Crystal; Symmetry; Functional; Result; experimental value
γ′-Co3Ti; -; r²SCAN; "electron occupation of the 3d subshell per titanium atom 3.0; occupied Ti 3d band center relative to the Fermi level -2.72 eV; electron occupation of the 3d subshell per cobalt atom 7.8; occupied Co 3d band center relative to the Fermi level -2.46 eV"; -
Sn2Ni2Ba2N; C2/m, monoclinic; r²SCAN; N(EF) 0.43 per eV per atom; -
C13H16O4S; P21, monoclinic; r2SCAN+rVV10; "mean atoms-in-molecules (AIM) basin volume for C 10.3 Å^3; mean atoms-in-molecules (AIM) basin volume for H 6.3 Å^3; mean atoms-in-molecules (AIM) basin volume for O 16.2 Å^3; mean atoms-in-molecules (AIM) basin volume for S 7.1 Å^3"; -
Na3H2F; P-3m1, trigonal; r²SCAN; r²SCAN bandgap excluding SOC 4.20 eV; -
CmFeC2; Amm2, orthorhombic; r²SCAN; N(EF) 0.10 per eV per atom; -
Ba2RhZn3Sn4; P-4m2; r²SCAN; calculated band gap 0.0 eV; -
Sc5Mg2; I4/mmm; r²SCAN; net magnetic moment μ 0.2 Bohr magnetons per atom; -
Zr4Sc; Imma, orthorhombic; r²SCAN; "⟨q_Bader⟩(Sc) 1.26 e; ⟨q_Bader⟩(Zr) -0.32 e"; -
Rh2MnCa2; Immm, orthorhombic; r²SCAN; "electron occupation of the 3d subshell per manganese atom 5.5; occupied Mn 3d band center relative to the Fermi level -3.15 eV; electron occupation of the 4d subshell per rhodium atom 8.8; occupied Rh 4d band center relative to the Fermi level -1.99 eV"; -
Li2S2O6·2H2O; Pnma, orthorhombic; r2SCAN+rVV10; "shear modulus μ 22.7 GPa; Young's modulus 55.4 GPa; Poisson's ratio ν 0.22; D_calc 2.32 g cm⁻³; inverse volume compressibility 32.6 GPa; universal elastic anisotropy index 0.31"; Li2S2O6(H2O)2 (phase not stated): density = 2.158 g/cm³
SrRu2Ge2; Fddd; r²SCAN; "L* (CIELAB colour) 72; CIE a* 0.00; b* value -3; CIE 1976 a,b chroma 3"; -
WCaSrBaO6; P222, orthorhombic; r²SCAN; "energy above the hull (EAH) 16 meV per atom; cohesion energy 6.14 eV per atom; D_calc 6.29 g cm⁻³; ΔHf (incl. SOC) -3.045 eV per atom"; -